Within r²SCAN+rVV10, a (211)-oriented surface of Pb₅Bi₃ [No. 140] is found to have a work function of 3.90 eV.
Within DFT (r2SCAN), a (102)-oriented surface of MnCoAl₂ [No. 123] is found to have a work function of 4.74 eV.
A (110)-oriented surface of TiOF [No. 123] was studied in DFT (r2SCAN), where its work function equals 2.86 eV.
Within DFT (r2SCAN), a (110)-oriented surface of BaRuGa₃ [No. 221] is found to have a work function of 3.28 eV.
The (210) surface of La2Al2Sn [P4/mbm] was studied in DFT (r2SCAN), where its work function equals 3.62 eV.
A (401̄)-oriented surface of CaRh₃P₂ [No. 12] was studied in DFT (r2SCAN), where its work function equals 3.61 eV.
A (102)-oriented surface of Ta₄ZnB [No. 124] was studied in DFT (PBEsol), where its work function equals 4.32 eV.
Within DFT (r2SCAN), the (101) surface of CuPd5Se8 [C2/m] is found to have a work function of 5.40 eV.
Within DFT (r2SCAN), a (201)-oriented surface of Zr₆RuO [No. 2] is found to have a work function of 3.95 eV.
The (061) surface of YCoSi2 [Cmcm] (no spin) was studied in DFT (r2SCAN), where its work function equals 3.96 eV.
Within r²SCAN+rVV10, a (011̄2)-oriented surface of Sb₃S₂ [No. 166] is found to have a work function of 4.88 eV.
A (011̄2)-oriented surface of SbTe₂ [No. 164] was studied in rev-vdW-DF2, where its work function equals 4.77 eV.